Computed values

| crystal | symmetry | theory | V/N [Å^3/atom] |
|---|---|---|---|
| PtSe | Fm-3m, #225 | LAK | 18.9 |
| NiHfGe | Pnma, #62 | PBEsol | 14.9 |